DFT results

## NaTaS₃ (No. 63)
r²SCAN results
density: 5.12 g/cm³
cohesive energy: 4.73 eV/atom

## Ta₉C₈O₂ (No. 166)
r2SCAN+rVV10 results
density: 13.63 g/cm³
cohesive energy: 8.52 eV/atom
states at Fermi level: 0.284 per eV per atom